| Crystal | Space group | Case | Theory | Remark | Result |
|---|---|---|---|---|---|
| hexagonal NaNb₃Se₆ | P-62m | - | r2SCAN+rVV10 | the magnetic order is undecided | max. atomic moment 0.40 Bohr magnetons; μ0M 0.00 T; abs((N_↑ − N_↓)/(N_↑ + N_↓)) at EF 0.0 %; FM stabilisation energy against the most favourable competing order 0.0 meV per magnetic atom |
| hexagonal Cs₆AuO₂Cl | P-6m2 | - | HSE06 | - | calculated direct band gap 2.65 eV |
| orthorhombic CuSO₄ (copper sulphate) | Cmcm | metal: Li, role: cathode | r2SCAN | - | average voltage vs. Li down to 1.5 V 2.10 V; Li storage capacity down to 1.5 V 1679 mAh/g; volume change on Li uptake down to 1.5 V 130 % |
| tetragonal PbAu₂O₄ | I4₁/a | - | r2SCAN+rVV10 | - | heat of formation -0.63 eV/atom |
| MgTa2S4 | C2/m | - | r2SCAN | - | crystallographic density Dx 6.75 g/cm^3; E_hull (compound itself excluded from the hull) 70 meV per atom; atomization energy per atom 5.52 eV/atom; density of states at the Fermi energy 0.28 per eV per atom |
| tetragonal BaSrTcO₄ | P4/nmm | double counting: following, kelvin: 600 | PBEsol+DMFT at 600 K | - | relative spectral weight of the magnetic ions at the poorer edge of that gap 66 % |
| triclinic TaTe₂Br₆ | P-1 | - | HSE06 | - | calculated band gap 1.40 eV |
| cubic NbRuSn | F-43m | - | r2SCAN | - | net spin moment 0.00 Bohr magnetons per atom |